DFT results

At the r2SCAN+rVV10, against HSE06's band edges level, interstitial H in Be4Sb2Te3 (space group I41/amd) shows a defect's donor level, below the conduction-band bottom of 1.10 eV, a defect's acceptor level, above the valence-band top of 0.38 eV, a defect's deepest level, from the nearer band edge of 0.38 eV and a formation energy of interstitial H⁺ at the valence-band top of 1.53 eV.
At the r2SCAN+rVV10, against HSE06's band edges level, a S-for-Cl substitution in HfW₃Cl₁₀ (space group C2/m) shows a defect's donor level, below the conduction-band bottom of 3.75 eV, a defect's acceptor level, above the valence-band top of 1.45 eV, a defect's deepest level, from the nearer band edge of 1.45 eV, a peak energy of the acceptor's emission of 2.14 eV and a defect's classical barrier to capture of 2.80 eV.
According to r2SCAN+rVV10, against HSE06's band edges, a Ga-for-Ge substitution in Cu₂Zn₂Ge₃I₁₂ (space group P1̄) has a defect's donor level, below the conduction-band bottom of 1.67 eV, a defect's acceptor level, above the valence-band top of 1.03 eV and a defect's deepest level, from the nearer band edge of 1.03 eV.
At the r2SCAN, against HSE06's band edges level, Tl on Cd's site in Mg3CdS4 (space group P-43m) shows a defect's donor level, below the conduction-band bottom of 1.42 eV, a defect's acceptor level, above the valence-band top of 2.84 eV and a defect's deepest level, from the nearer band edge of 1.42 eV.